First-principles data

With PBEsol on HSE06 geometries, we obtain for C on O's site next to interstitial H in monoclinic ZrO2 (space group P21/c) (charge 0, spin 1/2, on the O site with 3 Zr at a mean 2.09 Å, about C1 symmetry, nucleus: Zr with 6 O at 2.10 to 2.24 Å, 1 C at 2.21 Å and 1 H at 2.25 Å, 2.21 Å from the atom with the most spin) (remark: this charge is never the stable one; the sign means little, as η is near 1) a CQ(⁹¹Zr) of 20.3 MHz.
With DFT-HSE06, we obtain for Al on Zr's site in HfZrO4 (space group Pc) (polar orthorhombic phase, Hf and Zr in alternate (001) planes, charge 0, spin 1/2, about C1 symmetry, nucleus: Zr with 7 O at 2.04 to 2.29 Å, 3.68 Å from the atom with the most spin) (remark: a lower, rearranged state exists) a CQ(⁹¹Zr) of -19.9 MHz, an asymmetry of the EFG tensor of 0.87, a spin density integrated over the atom's Voronoi cell of -0.001 electrons and a d-orbital spin population in the atom's PAW sphere of -0.001 electrons.